We ran r2SCAN meta-GGA on a stack of monoclinic HfO2(010) between TiN(001) electrodes (interface ID: 2) (remark: one small model of the interface; the same calculation in HSE06 failed its lab check on electron barriers) and found that its p-type Schottky barrier height (Fermi level to oxide VBM) is 3.79 eV.

When a TaN(001)/a-HfO$_{2}$/TaN(001) MIM stack with an additional O areal density of 4.8 nm⁻² (interface ID: 2) is calculated with HSE06 hybrid DFT (remark: one small model of the interface; this method failed its lab check on electron barriers), the p-type Schottky barrier height (Fermi level to oxide VBM) is 4.04 eV.